At the dielectric-dependent range-separated hybrid r2SCAN level, substitutional defect Hf_S in an unsupported 1T-HfS2 sheet one monolayer thick (remark: such values missed their lab check) shows a transition level ε(2+/+) measured from the VBM of 1.66 eV, a transition level ε(2+/+) measured down from the CBM of 1.39 eV, a (+2/+1) charge transition level relative to the vacuum level of -5.83 eV, a transition level ε(+/0) measured from the VBM of 2.12 eV, a transition level ε(+/0) measured down from the CBM of 0.93 eV and a (+1/0) charge transition level relative to the vacuum level of -5.38 eV.